Computed values

An F atom (bonded to C, and to Si of the surface) of intact adsorbed octafluorocyclobutane on bare β-Si$_3$N$_4$ (0001) surface (surface concentration Γ = 0.67 nm⁻²) was studied in PBEsol ΔSCF on r²SCAN+rVV10 geometries (remark: not checked against measurements; the surface is metastable, as it has a lower form; at best metastable, as a reacted form is lower), where its F 1s BE shift (reference: F attached to C in C$_4$F$_8$ vapor) equals 0.01 eV.
An F atom (in ClF; bonded to Cl) of reacted ClF3 (split into ClFO (with O from the slab, with no bond to the surface) and 2 × F (on Si)) on dried a-SiO$_2$ slab with a free OH coverage of 1.4 nm⁻² and strained Si exposed at the surface (surface concentration Γ = 0.69 nm⁻²) was studied in HSE06 ΔSCF on r²SCAN+rVV10 geometries (remark: not checked against measurements; one small patch, and a learned potential made the glass; the surface is metastable, as it has a lower form; other products may be lower; less sure, as electrons probably drifted into a level that the hole pulls down), where its F 1s core-level shift vs. the mean of the 3 F atoms bonded to Cl in gas-phase ClF$_3$ equals -0.59 eV.
Within HSE06 ΔSCF on r²SCAN+rVV10 geometries, an F atom (bonded to S; 2.4 Å above the adsorbate-free surface's top heavy atom; one of 2 alike) of intact adsorbed SF4 on OH-terminated m-HfO$_2$($\bar{1}$11) (terminal OH: 2.3 nm⁻², bridging OH: 2.3 nm⁻²) (surface concentration Γ = 0.76 nm⁻²) (remark: not checked against measurements; partly dissociated, with a bond stretched by over 18%; at best metastable, as a reacted form is lower) is found to have a F 1s core-level shift vs. the mean of the 2 F atoms bonded to S in gas-phase SF$_4$ of -0.92 eV.
Within PBEsol ΔSCF on r²SCAN+rVV10 geometries, an F atom (in F3S; bonded to S; F-S 1.75 Å; one of 2 alike) of reacted SF4 (split into F3S (on Ge) and F (on Si)) on Si0.5Ge0.5(100)-(2×1), with one H on each dimer atom (coverage 0.82 per nm²) (remark: not checked against measurements; one random arrangement of the alloy; other products may be lower) is found to have a F 1s core-level shift vs. the mean of the 4 F atoms bonded to S in gas-phase SF$_4$ of -5.07 eV.